| crystal | case | theory | remark | initial-state ΔBE(Ga 1s) vs. the Ga mean in the defect-free film [eV] | ΔEB(Ga 1s, initial state) with respect to the same site in the defect-free cell [eV] |
|---|---|---|---|---|---|
| InGaZnO₄ (amorphous) | Ga atom (neighbours O at 1.79, 1.82, 1.94 and 2.06 Å; nearest metal Ga at 2.90 Å; 2.28 Å from the defect) at an O vacancy (charge +2; the missing O was bonded to 2 Ga and 1 Zn; nearest metals Zn at 1.6 Å, Ga at 2.3 Å, Ga at 2.3 Å, Ga at 2.6 Å and Ga at 3.2 Å) | DFT (r2SCAN) | not checked against measurements; a learned potential made the glass; without the cell's charged background, about 0.2 eV higher per unit of positive charge; with the core hole its sign may differ | 0.91 | 0.98 |